DFT results

Mo(C₅H4tBu)2H₂(s), P1̄ phase, molecular solid, 2 formula units in each primitive cell by rev-vdW-DF2 (remark: this method missed its lab check on differences between like compounds; this functional's sublimation energies depend on the pseudopotentials) → enthalpy change on sublimation at 298 K 116.1 kJ/mol
sublimation Hf2(C6H15NSi)2(NMe2)4(s) → Hf2(C6H15NSi)2(NMe2)4(g) (C6H15NSi has SMILES CC(C)(C)[Si](C)(C)[N-2]), P21/c phase, molecular solid, 2 formula units in each primitive cell by rev-vdW-DF2 (remark: this method missed its lab check on differences between like compounds; this functional's sublimation energies depend on the pseudopotentials) → enthalpy change on sublimation at 298 K 151.8 kJ/mol
solid Mg(C2H12B2N)2(thf) (C2H12B2N has SMILES [BH3-][N+]([BH3-])(C)C), molecular crystal, space group No. 9 (Cc), 2 formula units per primitive cell by r2SCAN+rVV10//rev-vdW-DF2 (remark: the same calculation in rev-vdW-DF2 missed its lab check on differences between like compounds) → enthalpy change on sublimation at 298 K 114.0 kJ/mol
solid Pd(C9H5F5NO)2 (C9H5F5NO has SMILES [O-]C(=Cc1ccccn1)C(F)(F)C(F)(F)F), P21/c phase, molecular solid, 2 formula units in each primitive cell by rev-vdW-DF2 (remark: this method missed its lab check on differences between like compounds; this functional's sublimation energies depend on the pseudopotentials) → enthalpy change on sublimation at 298 K 151.9 kJ/mol
sublimation Mg2(thd)2(dmamp)2(s) → Mg2(thd)2(dmamp)2(g), 1 formula unit per primitive cell of the P1̄ molecular crystal by r2SCAN-D4//rev-vdW-DF2 (remark: the same calculation in rev-vdW-DF2 missed its lab check on differences between like compounds) → enthalpy change on sublimation at 298 K 145.9 kJ/mol